First-principles data

Compound & Space group & System & Functional & Remark & Result \\
\hline
PtTe & R-3m, no. 166 & substitutional Bi impurity at the Te site, 1-in-14 replacement & r²SCAN+D3(BJ) & - & density of states within about 0.4 eV of the Fermi level 0.429 states/eV per atom \\
Sn$_{6}$Ge$_{5}$Si & P1, no. 1 & - & rev-vdW-DF2 & - & density of states within about 0.4 eV of the Fermi level 0.101 states/eV per atom \\
SrCaIr$_{2}$O$_{6}$ & Amm2, no. 38 & - & PBEsol & - & density of states within about 0.4 eV of the Fermi level 0.506 states/eV per atom; spin polarisation near the Fermi level -1.74 %; largest spin moment on one atom 0.078 μB \\
W2MoGe2Si4 & Cm & Zn substituting for Si (next to 2 Ge, 3 Mo, 3 Si and 2 W), 1 in 12 & r²SCAN & - & density of states within about 0.4 eV of the Fermi level 0.226 states/eV per atom \\
SbTaS2Se2 & P-6m2 & - & LDA & - & density of states within about 0.4 eV of the Fermi level 0.560 states/eV per atom \\
HfTi4N5 & R-3m & - & r²SCAN & - & density of states within about 0.4 eV of the Fermi level 0.399 states/eV per atom \\
PdTa$_{2}$S$_{4}$Se$_{2}$ & Cm, no. 8 & substitutional Hf impurity at the Ta site (next to 3 S and 4 Se), 16.7% Hf substitution & optB88-vdW & doubtful & density of states within about 0.4 eV of the Fermi level 0.196 states/eV per atom \\
HfTa2NbC4 & Cmmm & neutral Ta-on-Nb antisite, 32-atom cell & PBE & - & density of states within about 0.4 eV of the Fermi level 0.304 states/eV per atom \\